Computed values

crystal, symmetry, case, functional, remark, result
TiAg2Al, -, "film, in (110) orientation,, ~8 Å thick", DFT-LDA, doubtful, electronic DOS in a window of about ±0.2 eV centered on the Fermi energy 0.983 states/eV per atom; electron spin polarization in an energy window around E_F 3.09 %
NbWMn4, P-3m1, -, GGA-PBEsol, without LO-TO splitting, maximum zone-center phonon frequency (no LO-TO splitting) 320 cm⁻¹
Rb2IrF6, Fm-3m, "neutral missing Rb atom, calculated in a cell of 36 atoms", GGA-PBEsol, "doubtful: the average over energy may be far from the value at the Fermi level itself, and can even change the other way", electronic DOS in a window of about ±0.4 eV centered on the Fermi energy 0.529 states/eV per atom; electron spin polarization in an energy window around E_F -80.04 %
PdAuIn2, P-3m1, "(10-10) surface, 10.9 Å film", HSE06 hybrid DFT, doubtful: it includes the strain energy of another functional's geometry, surface energy per unit area 0.73 J m-2